Calculated properties

ordered HgS₀.₂₅Te₀.₇₅ in Pmm2, with the lattice vectors of Cd₄STe₃ by DFT-r2SCAN => mean distance to the nearest neighbour 2.701 Å, mean distance from the Hg site to its 4 nearest neighbours 2.769 Å